First-principles data

Task: estimate the optB88-vdW//rev-vdW-DF2 result for the surface step AlH(CH3)2* + CuCl* → AlH(CH3)2Cl* + Cu* on the Al/Cu-terminated (101) surface of θ-CuAl2 (remark: this method puts whole depositions too far uphill; a bond is so stretched that an adsorbate may be little more than its pieces).
Answer: reaction energy for separately adsorbed reactants and products -0.19 eV